{"formula": "trigonal MgLaSn", "sg": "#157", "case": "neutral vacant tin site (next to 3 La and 6 Mg), relative to the pure elements, supercell of 27 atoms", "xc": "DFT (PBEsol)", "formation energy [eV]": 2.05}
{"formula": "trigonal Nb3Mn5Co3Al", "sg": "#156", "case": "neutral vacant niobium site (next to 3 Al, 6 Co, 6 Mn and 1 Nb), relative to the pure elements, supercell of 36 atoms", "xc": "DFT (PBEsol)", "remark": "doubtful: the cells may be in different spin or electronic states, so their differences needn't come from the stated change", "formation energy [eV]": 3.66}